* In2Al3P2As3 [C2]: PET-OMAD-S (machine-learned potential) Debye temperature from elastic constants 325.3 K
* MgHfZn2 [Fm-3m], copper replacing magnesium (CuMg), 1 out of 8: DFT-r2SCAN energy of substitution 0.34 eV
* Ru3Rh4Co7 [P3m1]: optB86b-vdW density of states within about 0.4 eV of the Fermi energy 1.198 states/eV per atom, spin polarization P close to the Fermi level -13.91 %, maximum local spin moment 1.711 μB
* K2PuCl6(110) slab [C2/m], 5.9 Å thick: DFT-PBEsol average nearest-neighbor distance ⟨d_NN⟩ 2.693 angstrom, slab thickness between the outermost nuclei 2.903 angstrom, min. internuclear distance 2.571 angstrom
* Y3RhGa3Si2 [P31m], neutral yttrium self-interstitial (Y_i), 27-atom supercell, referenced to the pure elements: vdW-DF3-opt1 (remark: doubtful: it includes the strain energy of another functional's geometry) defect formation energy 4.95 eV
* TaCoNi2 [I-4m2]: DFT-HSE06 (remark: doubtful: it includes the strain energy of another functional's geometry) E_f -0.06 eV/atom
* Zr3WN6 [Cmc21], neutral interstitial argon atom (Ar_i), 40-atom supercell, referenced to the pure elements: optB88-vdW (remark: doubtful: it includes the strain energy of another functional's geometry) defect formation energy 7.94 eV
* TiAuAl(110) slab [F-43m], 10.7 Å thick: DFT-PBEsol surface formation energy 1.96 J m-2